Simulation summary

Calculations on an isolated system of one neutral aluminum atom and one neutral mercury atom (lowest electronic state found, positive when Hg carries the partial positive charge) with scalar-relativistic r2SCAN yield a μ at 2 Å separation of 0.62 D, a μ at 2.2 Å separation of 0.60 D, a μ at 2.4 Å separation of 0.57 D and a μ at 2.6 Å separation of 0.54 D.
With rev-vdW-DF2, we obtain for gaseous Al2(C6H12NO)2(Me)4 (C6H12NO has SMILES CC([O-])=NC(C)(C)C) (from the crystal with space group C2) an electric dipole moment of 0.38 D, a lowest harmonic vibrational frequency of 13 cm⁻¹, an Al-N bond length (avg.) of 2.147 Å, an Al-O bond length (avg.) of 1.994 Å and an Al-C bond length (avg.) of 1.975 Å.
Calculations on gaseous RuH(OOSi(OSiH3)3)(chd)(CO)2 (chd: 1,3-cyclohexadiene) with ωB97X-D3(BJ) (remark: a species has a lower, rearranged form) yield an electric dipole moment of 6.01 D.
With ωB97M-V without VV10//ωB97X-D3(BJ), we obtain for gaseous GaH(NMe2) (name: (dimethylamido)hydridogallium) an electric dipole moment of 0.70 D.
Calculations on gaseous TeMe2 (name: dimethyltellurium) with ωB97M-V without VV10//ωB97X-D3(BJ) yield an electric dipole moment of 1.27 D.
Calculations on gaseous [Ga(NH2)3]2 with PBE0-D3(BJ) yield a molecular dipole moment of 0.01 D, an orbital energy of the HOMO of -6.62 eV, a calculated HOMO/LUMO gap, ΔEH-L of 5.92 eV, a zero-point correction of 412.0 kJ mol⁻¹, a S°_298 of 502 J/(mol K) and a wavenumber of the strongest IR-active mode in the harmonic approximation of 842 cm⁻¹.
Calculations on gaseous WI3 (name: tungsten triiodide) with ωB97M-V without VV10//ωB97X-D3(BJ) yield an electric dipole moment of 0.00 D.
Calculations on an isolated system of one neutral selenium atom and one neutral cadmium atom (lowest electronic state found, positive when Cd carries the partial positive charge) with scalar-relativistic r2SCAN yield a μ at 2.2 Å separation of 5.24 D and a μ at 2.4 Å separation of 5.65 D.